Within DFT-PBEsol, the (110) face of GeHf (space group Pnma) is found to have an electron work function of 3.8 eV.